Formula; Symmetry; System; Functional; Remark; Result; experiment
Sb2Te3; P-3m1; -; r2SCAN+rVV10; -; energy of formation -0.1 eV per atom; Sb2Te3 (rhombohedral, R-3m): formation enthalpy -56.5 kJ/mol, or -0.117 eV/atom (298 K)
SrCaSbI; R3m; -; rev-vdW-DF2; -; volume 36 Å³ per atom; -
Ge5As4P25; P-1; -; HSE; -; "theoretical least direct gap 0.84 eV; theoretical band gap with spin-orbit coupling 0.84 eV"; -
Cs2CdSn; P42/m; -; r2SCAN+rVV10; -; net moment 0.0 μB per atom; -
O3SrTe; C2/m; -; HSE; -; energy of formation -1.9 eV per atom; -
V2O5; Pnma; -; r2SCAN+rVV10; -; "lattice thermal conductivity along a at 300 K by the Boltzmann equation in r2SCAN 2.71 W/(m K); lattice thermal conductivity along b at 300 K by the Boltzmann equation in r2SCAN 7.51 W/(m K); lattice thermal conductivity along c at 300 K by the Boltzmann equation in r2SCAN 1.60 W/(m K); free path beyond which half of the heat is carried at 300 K by the Boltzmann equation in r2SCAN 8.6 nm; mean lattice thermal conductivity with one isotope of each element at 300 K by the Boltzmann equation in r2SCAN 3.95 W/(m K); share of the heat-carrying phonons' scattering that is by four-phonon collisions at 300 K by the Boltzmann equation in r2SCAN 18.9 %"; V2O5 (Pmmn): thermal conductivity 4.4 W/(m K) (298 K)
lithium titanium oxide Li3Ti4O8; R-3m; -; r²SCAN; only rough, in a semimetal; ratio of the second-greatest to the greatest of the three principal plasma energies 0.79; -
lithium barium iridium nitride LiBa4Ir3N6; Im-3m; -; HSE; -; theoretical least direct gap 2.54 eV; -
SbSn2Te2; R-3m; -; r2SCAN+rVV10; -; bulk modulus 30 GPa; -
Cu; -; -; isotropic Eliashberg theory in r2SCAN; -; superconducting temperature by isotropic Eliashberg theory in r2SCAN, with any correction for spin-orbit coupling 0.0 K; -
barium zinc phosphide BaZn2P2; P-3m1; carriers: electrons; full matrix elements in PBEsol, on HSE06's bands; -; electron mobility from full matrix elements 65 cm²/(V s); -
zinc-blende InN; -; -; Meep, on r2SCAN; -; "wire-grid extinction ratio at 193 nm 34.1 dB; wire-grid transmittance at 193 nm 28 %"; -